Simulation summary

Compound	Case	Method	Vibrational frequency in the harmonic approximation [cm⁻¹]
θ-alumina	interstitial H (H_i), charge -1, Cs symmetry, local vibrational mode: the 2nd highest of 3	HSE06 at r2SCAN's lattice	1788